DFT results

| Formula | Space group | Case | experiment | Method | Result |
|---|---|---|---|---|---|
| scheelite hafnium germanate | - | Cu interstitial (Cu_{i}) | - | r²SCAN, against HSE06's band edges | defect's donor level, below the conduction-band bottom 1.45 eV; defect's acceptor level, above the valence-band top 4.76 eV; defect's deepest level, from the nearer band edge 2.59 eV |
| B3AsO6 | P2_12_12_1, no. 19 | - | - | r²SCAN, with faces that a learned potential relaxed and DFT didn't | formation energy of a 5 nm particle, from slabs that a learned potential relaxed and DFT didn't -2.168 eV per atom |
| Sc4Ti9C11 | C2/m, no. 12 | - | - | r²SCAN | shear modulus 135 GPa; Young's modulus 324 GPa |
| SrBi4ZnO12 | P21/m | (001) surface | - | r²SCAN+rVV10 | semilocal ionisation energy 8.40 eV; semilocal electron affinity 7.12 eV |
| In2Zr6P3S6 | R32 | - | - | r²SCAN | formation energy -1.44 eV per atom |
| B3 beryllium telluride | - | - | band gap = 2.8 eV (zinc blende, 300 K, indirect, optical reflection) | HSE06 | theoretical band gap 2.66 eV |
| Hf2V4Al3C3 | C2/c, no. 15 | - | - | r²SCAN | formation energy -0.70 eV per atom |
| NaGdZn6V16O48 | P1, no. 1 | - | - | r²SCAN | density 4.40 g/cm³; energy above competing phases 19 meV/atom; cohesive energy 5.55 eV/atom |
| LiBaAs | P6_3/mmc, no. 194 | - | - | r²SCAN | net magnetic moment 0.00 μB per atom |
| CaAl3SiN5 | P2_1, no. 4 | - | - | r²SCAN | density 3.24 g/cm³; energy above competing phases 80 meV/atom; cohesive energy 5.64 eV/atom |
| Y2ScS4 | I4/mmm | - | - | r²SCAN | shear modulus 50 GPa; Young's modulus 124 GPa |
| Tb6ThSe8 | C2/m, no. 12 | - | - | r²SCAN | volume 25.7 Å³ per atom |